transition-state theory on HSE06-D3(BJ)//r2SCAN+rVV10 predicts that the reaction Mo(CO)6 → Mo(CO)5* + CO at a full inhibitor layer of acetic acid (bound by AcOH + OH* → C2H3O2* + H2O; 3.4 per nm²), less one molecule per cell, on amorphous SiO2 with 4.1 OH/nm² (1.45 nm² cell, gas at 10 Pa) (remark: not checked against measurements; one patch of a glass that a learned potential made; the slab has a lower form; with estimated vibrations) has a log10 of the net rate per site in s⁻¹, ignoring competing reactions (150 °C) of -8.7, a log10 of the net rate per site in s⁻¹, ignoring competing reactions (250 °C) of -6.9 and a log10 of the net rate per site in s⁻¹, ignoring competing reactions (350 °C) of -5.7.
transition-state theory on rev-vdW-DF2//r2SCAN+rVV10 gives the reaction N-H* + SiMe2Cl2 → N-SiMe2Cl* + HCl (SiMe2Cl2 = dichlorodimethylsilane) on a-Si3N4 surface bearing 4.3 NH2 groups and 4.3 NH groups per nm² (1.16 nm² cell, gas at 10 Pa) (remark: this method missed its lab check on sticking probabilities; its edge-sharing tetrahedra may be unusually reactive; one patch of a glass that a learned potential made; other bonds change too; the adsorbed by-product has given its proton to another atom; the slab has a lower form) a log10 of the net rate per site in s⁻¹, ignoring competing reactions (150 °C) of -2.7, a log10 of the net rate per site in s⁻¹, ignoring competing reactions (250 °C) of -2.3, a log10 of the net rate per site in s⁻¹, ignoring competing reactions (350 °C) of -2.1 and a log10 of the net rate per site in s⁻¹, ignoring competing reactions (450 °C) of -1.9.